Simulation summary

β-BiI (space group C2/m) by r²SCAN+D3(BJ) → shortest distance from Bi to another atom 3.029 Å